Simulation summary

DFT-r2SCAN run on Pd5Ge in C2/m, monoclinic finished: ⟨ε2^inter⟩ (800–2500 nm) = 53